compound	case	functional	remark	result
zinc-blende BP	Cr-on-B substitution, charge state 0, 3 unpaired spins, defect concentration 1e20 cm⁻³	r²SCAN + T-matrix and Boltzmann transport	this method missed its lab check; leaves out scattering by the defect's spin or reorientation; rough, as its electronic state depends on the k-points	lattice thermal conductivity suppression (1 − κ_L/κ_L,0) at room temperature 80 %; thermal resistivity increment ΔW (300 K) 8.7 m K/kW
amorphous InGaZnO4 with a surface OH concentration of 6.9 × 10¹⁴ cm⁻²	etch step HBr(g) → Br (held as an anion, near the surface but with no covalent bond to it) + H (on 1 O) (HBr splitting its H-Br bond, starting over Ga and O), 1.16 nm² surface cell	ωB97M-V//r²SCAN+rVV10	not checked against measurements; one patch of a glass that a learned potential made; the surface is metastable, as it has a lower form	product energy with respect to the separated reactants -1.30 eV